Simulation summary

Ca-In-Ga compound Ca3In2Ga (P-3m1)
functional: r2SCAN
In 5s electron count per atom (filled states): 1.6
occupied In 5s band center relative to the Fermi level: -5.34 eV
In 5p electron count per atom (filled states): 2.7
occupied In 5p band center relative to the Fermi level: -1.62 eV
Ga 4s electron count per atom (filled states): 1.6
occupied Ga 4s band center relative to the Fermi level: -5.77 eV

Ti-Pd-Au compound Ti6Pd5Au (Immm)
functional: r2SCAN
Ti-site μ_spin magnitude (incl. SOC): 0.69 Bohr magnetons

barium aluminum nitride Ba3Al2N4 (C2/c)
functional: r2SCAN
bulk modulus: 79 GPa

cerium nitride CeN (Fm-3m)
functional: r2SCAN
C11: 236 GPa
C12: 65.7 GPa
C44: 76.1 GPa